Simulation summary

Within PBE, MgSn2O3 in P3m1 is found to have a formation energy per atom of -1.4 eV/atom.
Within MACE-MPA-0 (machine-learned potential), La2TiFeO6 (lanthanum titanium iron oxide) in P4/mmm is found to have an average volume per atom of 12 Å³/atom.